6H-SiC (space group P63mc), Cd substituting for Si (site 3 of 3), 1 in 24
functional: r2SCAN meta-GGA
remark: doubtful: the moment doesn't fit the electron count, so bands are partly filled on this k-mesh
net magnetic moment of the simulation cell (spin only): 0.875 Bohr magnetons
maximum spin magnetic moment on a single atom: 0.161 Bohr magnetons

tetragonal CdZnI4 (space group P-4m2), copper substituting for zinc, 1 out of 4
functional: r2SCAN+rVV10
remark: doubtful
net magnetic moment of the simulation cell (spin only): 0.338 Bohr magnetons
maximum spin magnetic moment on a single atom: 0.128 Bohr magnetons

trigonal In4GaAlN6 (space group P3), neutral vacancy on the indium sublattice (site 1 of 2), periodic cell with 36 atoms
functional: r2SCAN meta-GGA
net magnetic moment of the simulation cell (spin only): 3 Bohr magnetons
maximum spin magnetic moment on a single atom: 0.657 Bohr magnetons

K2NaMnCl6 (space group I4/m), neutral Cl interstitial, 30-atom cell
functional: r2SCAN meta-GGA
remark: doubtful
net magnetic moment of the simulation cell (spin only): 11 Bohr magnetons

monoclinic InGa3Sb4 (space group Pm), neutral vacancy on the antimony sublattice (site 1 of 4), periodic cell with 32 atoms
functional: OFR2
remark: doubtful
net magnetic moment of the simulation cell (spin only): 0.497 Bohr magnetons
maximum spin magnetic moment on a single atom: 0.084 Bohr magnetons

rhombohedral BaBiO3 (space group R3), neutral vacancy on the bismuth sublattice (site 1 of 2), periodic cell with 30 atoms
functional: PBEsol+D3(BJ)
remark: doubtful: the moment doesn't fit the electron count, so bands are partly filled on this k-mesh
net magnetic moment of the simulation cell (spin only): 1.869 Bohr magnetons
maximum spin magnetic moment on a single atom: 0.560 Bohr magnetons

orthorhombic Rb2PdF3Cl (space group Amm2), neutral vacancy on the chlorine sublattice, periodic cell with 28 atoms
functional: GGA-PBEsol
net magnetic moment of the simulation cell (spin only): 1 Bohr magnetons
maximum spin magnetic moment on a single atom: 0.580 Bohr magnetons

Hf4ZrS10 (space group P-3m1), Nb substituting for Hf (site 1 of 2), 1 in 12
functional: vdW-DF-C09
remark: doubtful: the moment doesn't fit the electron count, so bands are partly filled on this k-mesh
net magnetic moment of the simulation cell (spin only): 0.625 Bohr magnetons
maximum spin magnetic moment on a single atom: 0.358 Bohr magnetons

tetragonal KNaWO2F4 (space group P4/nmm), nitrogen substituting for oxygen (site 1 of 2), dopant: N, 25%
functional: r2SCAN meta-GGA
net magnetic moment of the simulation cell (spin only): 1 Bohr magnetons
maximum spin magnetic moment on a single atom: 0.522 Bohr magnetons

orthorhombic PbCd3SSe3 (space group Pmm2), antimony substituting for lead, 1 out of 4
functional: DFT-LDA
net magnetic moment of the simulation cell (spin only): 0.997 Bohr magnetons
maximum spin magnetic moment on a single atom: 0.251 Bohr magnetons

Cs2MnSe2 (space group Ibam), neutral Mn vacancy, 30-atom cell
functional: DFT-LDA
remark: not the ground state
net magnetic moment of the simulation cell (spin only): 23 Bohr magnetons
maximum spin magnetic moment on a single atom: 4.592 Bohr magnetons

monoclinic AcCN2F (space group P21/m), neutral vacancy on the fluorine sublattice, periodic cell with 40 atoms
functional: GGA-PBEsol
net magnetic moment of the simulation cell (spin only): 1 Bohr magnetons
maximum spin magnetic moment on a single atom: 0.049 Bohr magnetons

stannite-type Cu2ZnSnS4, beryllium substituting for tin, 1 out of 4
functional: HSE06 hybrid DFT
remark: doubtful
net magnetic moment of the simulation cell (spin only): 2 Bohr magnetons

triclinic BiO2 (space group P-1), palladium substituting for bismuth (6-fold site), 1 out of 12
functional: GGA-PBEsol
net magnetic moment of the simulation cell (spin only): 1 Bohr magnetons
maximum spin magnetic moment on a single atom: 0.191 Bohr magnetons

rhombohedral Ga2Al2NP3 (space group R3m), neutral vacancy on the phosphorus sublattice (next to 1 Al and 3 Ga), periodic cell with 32 atoms
functional: r2SCAN meta-GGA
remark: doubtful
net magnetic moment of the simulation cell (spin only): 0.250 Bohr magnetons
maximum spin magnetic moment on a single atom: 0.028 Bohr magnetons

hexagonal AlB2N3 (space group P63mc), silicon substituting for aluminum, dopant: Si, 25%
functional: GGA-PBEsol
remark: doubtful: the moment doesn't fit the electron count, so bands are partly filled on this k-mesh
net magnetic moment of the simulation cell (spin only): 0.736 Bohr magnetons
maximum spin magnetic moment on a single atom: 0.102 Bohr magnetons

tetragonal LiMnSb (space group P4/nmm), neutral antisite manganese on the antimony sublattice, periodic cell with 24 atoms
functional: r2SCAN+rVV10
remark: doubtful: the moment doesn't fit the electron count, so bands are partly filled on this k-mesh
net magnetic moment of the simulation cell (spin only): 4.222 Bohr magnetons
maximum spin magnetic moment on a single atom: 4.332 Bohr magnetons

Mg2BrI3 (space group Pm), neutral I vacancy (site 1 of 3), 24-atom cell
functional: optB88-vdW
net magnetic moment of the simulation cell (spin only): 1 Bohr magnetons
maximum spin magnetic moment on a single atom: 0.035 Bohr magnetons

rhombohedral In2Al3N5 (space group R3m), neutral vacancy on the aluminum sublattice (site 2 of 3), periodic cell with 40 atoms
functional: DFT-LDA
remark: doubtful: the moment doesn't fit the electron count, so bands are partly filled on this k-mesh
net magnetic moment of the simulation cell (spin only): 2.396 Bohr magnetons
maximum spin magnetic moment on a single atom: 0.566 Bohr magnetons

orthorhombic LaO2 (space group Immm), barium substituting for lanthanum, 1 out of 10
functional: GGA-PBEsol
remark: doubtful
net magnetic moment of the simulation cell (spin only): 0.554 Bohr magnetons
maximum spin magnetic moment on a single atom: 0.037 Bohr magnetons

quadruple perovskite CaCu3Mn4O12 (space group Im-3), neutral Cu vacancy, 40-atom cell
functional: r2SCAN meta-GGA
remark: doubtful: the cells may be in different spin or electronic states, so their differences needn't come from the stated change
net magnetic moment of the simulation cell (spin only): 21 Bohr magnetons
maximum spin magnetic moment on a single atom: 2.530 Bohr magnetons

tetragonal VNbW2O10 (space group P4mm), neutral vacancy on the oxygen sublattice (next to 1 Nb), periodic cell with 28 atoms
functional: TM
remark: doubtful: the moment doesn't fit the electron count, so bands are partly filled on this k-mesh
net magnetic moment of the simulation cell (spin only): 0.617 Bohr magnetons
maximum spin magnetic moment on a single atom: 0.801 Bohr magnetons

In2Al4N5As (space group P3m1), Pb substituting for In (site 2 of 2), 1 in 8
functional: GGA-PBEsol
remark: doubtful
net magnetic moment of the simulation cell (spin only): 0.125 Bohr magnetons
maximum spin magnetic moment on a single atom: 0.041 Bohr magnetons

rhombohedral SrLa2ZrO6 (space group R3), nitrogen substituting for oxygen (next to 1 Zr), dopant: N, 16.7%
functional: DFT-LDA
net magnetic moment of the simulation cell (spin only): 1 Bohr magnetons
maximum spin magnetic moment on a single atom: 0.621 Bohr magnetons